Within CCSD(T) with measured sublimation enthalpies and rev-vdW-DF2's formation energy of the solid, the overall reaction 8 Ti(CH3)Cl3(g) + 2 SiH4(g) → TiSi2(s) + 3 TiCl4(g) + 4 TiCl3(g) + 8 CH4(g) is found to have a reaction enthalpy at 298 K of -4.22 eV.
Within ωB97M(2) with measured sublimation enthalpies and rev-vdW-DF2's formation energy of the solid, the reaction Sc(Me-amd)Cp2(g) + 1/2 Si2H6(g) → ScSi(s) + 5/2 CpH(g) + 3/2 HCN(g) + 11/4 H2(g) + 1/4 N2(g) (Me-amd: N,N'-dimethylacetamidinate) (remark: the same calculation in ωB97M-V missed its lab check) is found to have a reaction enthalpy at 298 K of 5.08 eV.